optB88-vdW run on La2CP3 (Imm2) (remark: doubtful: it includes the strain energy of another functional's geometry) finished: formation energy per atom = -0.7 eV atom⁻¹
SCAN+rVV10 run on Mg8SeSTe6 (Pm) finished: formation energy per atom = -1.1 eV atom⁻¹
SevenNet-0 (machine-learned potential) run on CrZrAs2 (P-3m1, No. 164) finished: formation energy per atom = -0.7 eV atom⁻¹
rMS-RPBEl run on AuAlSe2 (C2/c) finished: formation energy per atom = -0.5 eV atom⁻¹
HSE06 run on EuIr3B2 (P6/mmm) finished: formation energy per atom = -0.7 eV atom⁻¹
r²SCAN run on AgAlC4P2N2 (Cmm2, No. 35) finished: formation energy per atom = 0.6 eV atom⁻¹
optB86b-vdW run on Zr2Co2NiIr (C2/m, No. 12) (remark: doubtful: it includes the strain energy of another functional's geometry) finished: formation energy per atom = -0.5 eV atom⁻¹
PBEsol run on Ag4Sn2S2Te3Se (P1) finished: formation energy per atom = -0.1 eV atom⁻¹
SG4 run on Mg9InSi2 (P4/mmm, No. 123) finished: formation energy per atom = 0.0 eV atom⁻¹
WC run on Sn6SiO8 (F-43m, No. 216) finished: formation energy per atom = -1.6 eV atom⁻¹
LDA run on Ga2Si2O7 (C2/m, No. 12) (remark: doubtful: it includes the strain energy of another functional's geometry) finished: formation energy per atom = -2.7 eV atom⁻¹
PBEsol run on InGa2PSb2 (Cm, No. 8) finished: formation energy per atom = -0.1 eV atom⁻¹
rVV10 run on CaScTiPt2 (I-4m2, No. 119) (remark: doubtful: it includes the strain energy of another functional's geometry) finished: formation energy per atom = -0.9 eV atom⁻¹
r²SCAN run on Hf2CGe (R3m, No. 160) finished: formation energy per atom = -0.9 eV atom⁻¹
LDA run on ScAgZrS4 (Imma) (remark: doubtful: it includes the strain energy of another functional's geometry) finished: formation energy per atom = -1.5 eV atom⁻¹
PBEsol run on AgPt2Si (C2/m, No. 12) finished: formation energy per atom = -0.3 eV atom⁻¹
r²SCAN+D3(BJ) run on Be4TeO3 (P-43m) (remark: doubtful: it includes the strain energy of another functional's geometry) finished: formation energy per atom = -1.5 eV atom⁻¹
WC run on TiTaPdAl3 (Amm2, No. 38) finished: formation energy per atom = -0.5 eV atom⁻¹
r²SCAN run on AlSb2O4Br (P4/mmm, No. 123) finished: formation energy per atom = -1.7 eV atom⁻¹
HSE06 run on Mo6IrCu (Pm-3, No. 200) (remark: doubtful: it includes the strain energy of another functional's geometry) finished: formation energy per atom = 0.1 eV atom⁻¹
PBEsol run on In2Al2PSb3 (P3m1) finished: formation energy per atom = -0.1 eV atom⁻¹
revTPSS run on Sc2In2YN5 (R-3m) (remark: doubtful: it includes the strain energy of another functional's geometry) finished: formation energy per atom = -1.1 eV atom⁻¹
rev-vdW-DF2 run on LaIrZn (P-6m2) finished: formation energy per atom = -0.5 eV atom⁻¹
TM run on YCu4Si2 (I4/mmm, No. 139) (remark: doubtful: it includes the strain energy of another functional's geometry) finished: formation energy per atom = -0.2 eV atom⁻¹
MACE-MPA-0 (machine-learned potential) run on TiVWN3 (P-6, No. 174) finished: formation energy per atom = -0.9 eV atom⁻¹
PET-OMAD-S (machine-learned potential) run on Pb4Se2TeS (Cm) finished: formation energy per atom = -0.5 eV atom⁻¹
PET-OMat-S (machine-learned potential) run on Mg2PbSiAs4 (I-4, No. 82) finished: formation energy per atom = -0.2 eV atom⁻¹
PET-OMAD-S (machine-learned potential) run on SrLuCuSe3 (Cmcm, No. 63) finished: formation energy per atom = -1.5 eV atom⁻¹
HSE06 run on ordered Mg0.25Hg0.25Zn0.5Te0.75Se0.25 (Cm, No. 8) finished: formation energy per atom = -0.7 eV atom⁻¹
r²SCAN+SOC run on TaVN2 (P-6) finished: formation energy per atom = -1.3 eV atom⁻¹
MACE-MPA-0 (machine-learned potential) run on Li7Sb (P-6m2, No. 187) finished: formation energy per atom = -0.2 eV atom⁻¹
TPSS run on TaSb2 (P4/nmm, No. 129) finished: formation energy per atom = 0.2 eV atom⁻¹